Calculated properties

Formula & Symmetry & System & Functional & Remark & Result \\
\hline
SrLaIn & - & (101̄0) slab, approximately 10 Å thick & DFT-PBEsol & - & lattice parameter a 5.622 Å; lattice constant b 7.221 Å; average nearest-neighbour interatomic distance 3.273 Å; thickness between the outermost atoms 8.143 Å \\
Pt₂Se₃ & C2/m, monoclinic & neutral Pt vacancy (next to 6 Se), calculated in a cell of 30 atoms & rev-vdW-DF2 & - & N(E) within ~0.4 eV of EF 0.464 states/eV per atom \\
RuCoNi2 & R-3m & (11-20) surface, 7.6 Å film & DFT-HSE06 & - & net magnetization 1.25 μB per atom \\
RbInMo₂O₈ (rubidium indium molybdate) & P3̄m1, trigonal & neutral Rb self-interstitial, calculated in a cell of 36 atoms & DFT-r2SCAN & - & calculated largest energy gap near the Fermi level 4.464 eV; calculated gap between the highest occupied and lowest unoccupied levels 0.000 eV \\
PdGa₃ & - & (100) slab, approximately 8 Å thick & DFT-r2SCAN & doubtful & N(E) within ~0.2 eV of EF 0.279 states/eV per atom \\
K2OsO2Cl4 & I4/mmm & (101) surface, 10.8 Å film & HISS & - & IP 7.91 eV \\
ordered CsSrAs₀.₅Sb₀.₅ & P4mm, tetragonal & neutral Cs vacancy (9-fold site), calculated in a cell of 24 atoms & DFT (LDA) & - & calculated largest energy gap near the Fermi level 1.003 eV; calculated gap between the highest occupied and lowest unoccupied levels 0.000 eV \\
HgTl & - & (110) slab, approximately 11 Å thick & HSE03 & doubtful & N(E) within ~0.2 eV of EF 0.426 states/eV per atom \\